Computed values

| Formula | Case | Theory | Remark | Result |
|---|---|---|---|---|
| H + Zn system (two neutral atoms in free space) | lowest electronic state found, relative to the separated-atom limit | scalar-relativistic LDA | not checked against measurements | energy relative to the separated atoms at R = 0.05 Å 5921.1 eV; energy relative to the separated atoms at R = 0.07 Å 3725.8 eV; energy relative to the separated atoms at R = 0.1 Å 2193.9 eV; energy relative to the separated atoms at R = 0.125 Å 1540.1 eV; energy relative to the separated atoms at R = 0.15 Å 1132.4 eV; energy relative to the separated atoms at R = 0.2 Å 660.2 eV |
| an isolated pair of neutral N and Xe atoms | lowest electronic state found, relative to the separate atoms | scalar-relativistic PBE0 | not checked against measurements | energy relative to the separated atoms at R = 1.1 Å 46.41 eV; energy relative to the separated atoms at R = 1.2 Å 28.94 eV; energy relative to the separated atoms at R = 1.3 Å 18.04 eV; energy relative to the separated atoms at R = 1.4 Å 11.33 eV; energy relative to the separated atoms at R = 1.5 Å 7.251 eV; energy relative to the separated atoms at R = 1.6 Å 4.810 eV |
| an isolated pair of neutral P and V atoms | lowest electronic state found, relative to the separate atoms | scalar-relativistic Hartree-Fock | not checked against measurements | energy relative to the separated atoms at R = 0.15 Å 11785.4 eV; energy relative to the separated atoms at R = 0.2 Å 6753.0 eV; energy relative to the separated atoms at R = 0.25 Å 4314.7 eV; energy relative to the separated atoms at R = 0.3 Å 2902.2 eV; energy relative to the separated atoms at R = 0.35 Å 1972.8 eV; energy relative to the separated atoms at R = 0.4 Å 1386.0 eV |
| C + Bi system (two neutral atoms in free space) | lowest electronic state found, relative to the separated-atom limit | scalar-relativistic PBE0 | not checked against measurements | energy relative to the separated atoms at R = 0.2 Å 7898.2 eV; energy relative to the separated atoms at R = 0.25 Å 4933.4 eV; energy relative to the separated atoms at R = 0.3 Å 3235.8 eV; energy relative to the separated atoms at R = 0.35 Å 2195.5 eV; energy relative to the separated atoms at R = 0.4 Å 1545.3 eV; energy relative to the separated atoms at R = 0.45 Å 1121.0 eV |
| Al + Nb system (two neutral atoms in free space) | lowest electronic state found, relative to the separated-atom limit | scalar-relativistic Hartree-Fock | not checked against measurements | energy relative to the separated atoms at R = 0.5 Å 1066.9 eV; energy relative to the separated atoms at R = 0.6 Å 595.4 eV; energy relative to the separated atoms at R = 0.7 Å 362.0 eV; energy relative to the separated atoms at R = 0.8 Å 237.1 eV; energy relative to the separated atoms at R = 0.9 Å 160.7 eV; energy relative to the separated atoms at R = 1 Å 108.9 eV |
| He + Na system (two neutral atoms in free space) | lowest electronic state found, relative to the separated-atom limit | scalar-relativistic LDA | not checked against measurements | energy relative to the separated atoms at R = 0.25 Å 359.4 eV; energy relative to the separated atoms at R = 0.3 Å 242.5 eV; energy relative to the separated atoms at R = 0.35 Å 172.5 eV; energy relative to the separated atoms at R = 0.4 Å 128.8 eV; energy relative to the separated atoms at R = 0.45 Å 100.3 eV; energy relative to the separated atoms at R = 0.5 Å 80.72 eV |
| V + Cr system (two neutral atoms in free space) | lowest electronic state found, relative to the separated-atom limit | scalar-relativistic r²SCAN | not checked against measurements; r2SCAN's free V atom has a configuration that isn't the lowest in CCSD(T) | energy relative to the separated atoms at R = 1.4 Å 1.649 eV; energy relative to the separated atoms at R = 1.5 Å 0.236 eV; energy relative to the separated atoms at R = 1.6 Å -0.628 eV; energy relative to the separated atoms at R = 1.8 Å -1.051 eV |
| He + B system (two neutral atoms in free space) | lowest electronic state found, relative to the separated-atom limit | scalar-relativistic Hartree-Fock | not checked against measurements | energy relative to the separated atoms at R = 0.25 Å 218.2 eV; energy relative to the separated atoms at R = 0.3 Å 153.7 eV; energy relative to the separated atoms at R = 0.35 Å 110.1 eV; energy relative to the separated atoms at R = 0.4 Å 79.65 eV; energy relative to the separated atoms at R = 0.45 Å 58.10 eV; energy relative to the separated atoms at R = 0.5 Å 42.66 eV |